Computed values

Formula & Space group & Functional & Remark & Heat of formation [eV atom⁻¹] \\
\hline
Ba$_{9}$Te$_{2}$SeC$_{9}$ & P$\bar{6}$2m, hexagonal & PBEsol+D3(BJ) & doubtful: it includes the strain energy of another functional's geometry & -0.42 \\